{"formula": "orthorhombic ScGe(111)/rhombohedral RbLuO2(10-11) Schottky contact", "xc": "r²SCAN+rVV10 with HSE06 band edges", "remark": "this method failed a lab check: a barrier's change between two metals on one substrate", "n-type SBH [eV]": 1.46, "p-type SBH [eV]": 3.71}
{"formula": "Pm-3m CsBr(100) on F-43m InP(100), fit 2", "xc": "r²SCAN+rVV10 with HSE06 band edges", "valence band lineup (film measured from the substrate) [eV]": -1.82, "conduction band lineup (film measured from the substrate) [eV]": 2.36}